Computed values

r2SCAN+SOC run on In1 N1 Ti2(11-20) slab [R3m, no. 160], 7.6 Å film finished: electron work function = 3.5 eV
r²SCAN run on β-arsenic tritelluride, Mn-for-As substitution (Mn_As), 1 in 14 finished: total magnetization of the cell = 4 Bohr magnetons, maximum local spin moment = 4.176 Bohr magnetons
r²SCAN run on Ag2Al [C2/c] finished: closest atom–atom distance = 2.793 Å
r²SCAN run on diniobium carbide (Nb2C) [Pnma, no. 62], Pb-for-Nb substitution (Pb_Nb) (site 2 of 2), 1 in 16 finished: substitutional energy = 4.2 eV
r2SCAN-L run on Al1 C2 Ge1 Mo4 [P-6m2, no. 187], Pb-for-Ge substitution (Pb_Ge), 1 in 4 (remark: doubtful: it includes the strain energy of another functional's geometry) finished: substitutional energy = 1.5 eV
r²SCAN run on Ge6Si5C [Pm], Bi substituting for Ge (site 2 of 6), 1 in 12 finished: substitutional energy = 1.7 eV
PBEsol+SOC run on Co2 P2 Ti1(11-20) slab [P-3m1, no. 164], 3.6 Å film (remark: doubtful: it includes the strain energy of another functional's geometry) finished: E_surf = 2.2 J m-2
r²SCAN run on Hf2GeN [P63/mmc], (11-20) surface, 4.8 Å film finished: average nearest-neighbor distance = 2.269 Å, slab thickness between the outermost nuclei = 3.150 Å, closest atom–atom distance = 2.068 Å
GGA-PBEsol run on Al1 Fe2 Mn1 [I4/mmm, no. 139], Cu-for-Fe substitution (Cu_Fe), 1 in 16 (remark: doubtful: the moment doesn't fit the electron count, so bands are partly filled on this k-mesh) finished: total magnetization of the cell = 1.146 Bohr magnetons, maximum local spin moment = 2.249 Bohr magnetons
HSEsol run on Hf10 In3 Sb3 [P-62m, no. 189], neutral C at an interstitial site (C_i), 32-atom cell finished: density of electronic states g(E) within roughly 0.4 eV on either side of the Fermi level = 0.444 states/eV per atom
r²SCAN run on At1 Co1 O6 Pb1(11-20) slab [P312, no. 149], 7.8 Å film finished: ionization energy = 6.2 eV
GGA-PBEsol run on Cs3CoH6 [Fm-3m] finished: me* = 0.56 m_0
HSE run on ordered Sn0.4375Si0.5625 [Cm, no. 8], neutral vacancy on the Si sublattice (V_Si) (site 4 of 9), 48-atom cell, Si-rich (remark: doubtful: it includes the strain energy of another functional's geometry) finished: formation energy E_f = 0.0 eV
DFT-LDA run on MoRuCoSi3 [R3m], As substituting for Si (next to 4 Co and 6 Si), 1 in 18 finished: density of electronic states g(E) within roughly 0.4 eV on either side of the Fermi level = 0.373 states/eV per atom
GGA-PBEsol run on cesium hexafluorostannate (Cs2SnF6) [P-3m1, no. 164] finished: total (electronic + ionic) dielectric constant = 8
AM05 run on ordered InP0.5As0.5 [Pmm2, no. 25], neutral vacancy on the In sublattice (V_In) (site 3 of 5), 32-atom cell (remark: doubtful) finished: total magnetization of the cell = 0.937 Bohr magnetons